LAK on r2SCAN geometries gives an In atom (bonded to 4 O; 2.51 Å from the defect) at an O vacancy holding one H (charge +1; as H on metal; the missing O was bonded to 1 In, 1 Ga and 1 Zn; nearest metals Ga at 1.6 Å, Zn at 2.1 Å, In at 2.5 Å, Zn at 3.0 Å and In at 3.6 Å) in low-density a-InGaZnO4 (ρ = 5.24 g/cm³) (remark: such values missed their lab check, which had only other elements; a learned potential made the glass; the sign means little, as η is near 1) a ¹¹⁵In quadrupole coupling C_Q (eQV_zz/h) of 372 MHz.
r2SCAN-D4//ωB97X-D3(BJ) gives the reactant complex of the gas-phase reaction Hf(N(CH3)2)3Cp + C6H5OH → Hf(OC6H5)(N(CH3)2)3 + CpH (singlet; second reactant: a molecular model of a phenolic hydroxyl; surface modeled: an oxidised carbon mask, or a resist) (remark: not checked against measurements) an enthalpy relative to the separated reactants at 298 K of -42.3 kJ/mol.
r2SCAN on r2SCAN+rVV10 geometries gives a surface O atom (bonded to 2 Si; 2.8 Å below the adsorbate-free surface's top heavy atom) beside reacted hexafluorobutadiene (split into C5H3F5 (with CH3 from the slab, with no bond to the surface) and F (on Si)) on amorphous SiO2 with 4.1 Si-CH3 per nm² (coverage 0.69 per nm²) (remark: one small patch, and a learned potential made the glass; other products may be lower) a net Bader charge of the oxygen atom in the ground state of -1.63 e and a q_Bader(O) with the core hole (hole charge included) of -0.90 e.
ωB97M-V//ωB97X-D3(BJ) predicts that gaseous SeHEt (name: ethylhydridoselenium) has a Se 4p component of the MO emptied upon vertical ionization of 95 % and an rms radius of the hole orbital for vertical ionization of 1.5 Å.
r2SCAN+rVV10 predicts that the reaction Ru(acac)2(CO)2 → Ru(acac)(CO)2* + acac* (Ru(acac)2(CO)2 = bis(acetylacetonato)dicarbonylruthenium) on amorphous WO3 with 4.1 OH/nm² (model of the native oxide on W) (1.46 nm² periodic slab model) (remark: one patch of a glass that a learned potential made) has a TS imaginary frequency (lower bound) of 70 cm⁻¹.
transition-state theory on HSE06-D3(BJ)//r2SCAN+rVV10 predicts that the reaction As (adatom) + Si (top layer) → As (top layer) + Si (adatom) (an adatom's exchange into the top layer) on clean Si0.5Ge0.5(001)-2×1, strained to the lattice of Si (−2.0%) (2.36 nm² cell) (remark: not checked against measurements; one random arrangement of the alloy) has a log10 of the rate constant in s⁻¹ at 400 °C of 5.8, a log10 of the rate constant in s⁻¹ at 600 °C of 7.5, a log10 of the rate constant in s⁻¹ at 800 °C of 8.5 and a log10 of the rate constant in s⁻¹ at 1000 °C of 9.2.
ωB97M-V//ωB97X-D3(BJ) predicts that the reaction SnF2Cl2(g) + e⁻ → SnFCl2⁺(g) + F⁻(g) + e⁻ (remark: not checked against measurements) has a thermodynamic energy threshold E_thr at 0 K of 10.30 eV.
r2SCAN+rVV10 gives the reaction Ru(EtCp)(dmpd) → Ru(EtCp)* + dmpd* (Ru(EtCp)(dmpd) = (2,4-dimethylpentadienyl)(ethylcyclopentadienyl)ruthenium) at a full inhibitor layer of butanethiol (bound by BuSH → C4H9S* + ½ H2; 5.6 per nm²), less one molecule per cell, on clean TiN(100) surface (1.78 nm² periodic slab model) (remark: not checked against measurements; from a constrained structure, not a true saddle; its electronic state is in doubt; the inhibitors move aside, over an unknown barrier; the reference layer relaxed to a lower form) a surface reaction barrier starting from the adsorbed state of 8.56 eV.